Computed values

HSE06 predicts that monoclinic Ba₃Sc₂Bi₄ (space group C2/m, no. 12) has a lattice constant a of 15.79 Å, a lattice constant b of 4.940 Å, a lattice constant c of 10.78 Å, a density of 6.242 g/cm³, a mean distance to the nearest neighbour of 3.071 Å and a β of the conventional cell of 122.2 °.
r²SCAN gives chalcopyrite ZnGeP2 (space group I-42d) a lattice constant a of 5.451 Å and a lattice constant c of 10.72 Å. Measurements on ZnGeP2 (I-42d) find a = 5.465, c = 10.708 Å (chalcopyrite, single crystal).
r²SCAN predicts that cubic Hf₂C (space group Fd3̄m, no. 227) has a lattice constant a of 9.244 Å.
PBEsol gives tetragonal Fe₂Pd₉Bi (space group P4/mmm, no. 123) a lattice constant a of 3.918 Å and a lattice constant c of 11.69 Å.
r²SCAN predicts that aluminum at the manganese position (AlMn) in monoclinic RaMn₂O₃ (space group C2/m, no. 12) (1 in 12) has a lattice constant a of 5.680 Å, a lattice constant b of 10.87 Å, a lattice constant c of 3.709 Å, a mean distance from the doped site to its 5 nearest neighbours of 1.905 Å and a change in volume per atom of -0.257 %.
r²SCAN predicts that hafnium at the zirconium position (Hf_Zr) in tetragonal Zr₂Ti₃VC₆ (space group P4/mmm, no. 123) (1 in 8) has a lattice constant a of 3.156 Å, a lattice constant c of 13.23 Å, a mean distance from the doped site to its 6 nearest neighbours of 2.240 Å and a change in volume per atom of -0.243 %.
r²SCAN gives hexagonal Zr₂Sn (space group P6₃/mmc, no. 194) a lattice constant a of 5.062 Å and a lattice constant c of 5.972 Å.
PBEsol gives rhombohedral Cr₃C₂ (space group R3̄c, no. 167) a lattice constant a of 4.831 Å, a lattice constant c of 13.59 Å, a density of 6.528 g/cm³, a mean distance to the nearest neighbour of 1.928 Å and a shortest distance between two atoms of 1.928 Å. When Cr3C2 (orthorhombic, Pnma) is measured, the density is 6.7 g/cm³ (X-ray density).
r²SCAN predicts that cubic Ru₃Sn₇ (space group Im3̄m, no. 229) has a lattice constant a of 9.405 Å. In the lab, it shows a = 9.351 Å (Ir3Sn7 type (D8f)).
PBEsol predicts that monoclinic CaLi₄As₂ (space group C2/m, no. 12) has a lattice constant a of 7.515 Å, a lattice constant b of 4.340 Å, a lattice constant c of 8.029 Å, a density of 2.906 g/cm³, a mean distance to the nearest neighbour of 2.633 Å and a mean distance from As to its 10 nearest neighbours of 2.796 Å.
PBEsol predicts that Ag2Te2Se (space group P-1) has a lattice constant a of 4.328 Å, a lattice constant b of 7.658 Å and a lattice constant c of 7.671 Å.
HSE06 gives zinc at the calcium position (ZnCa) in fluorite CaF₂ (1 in 8) a lattice constant a of 5.453 Å, a mean distance from the doped site to its 8 nearest neighbours of 2.309 Å and a change in volume per atom of -0.786 %.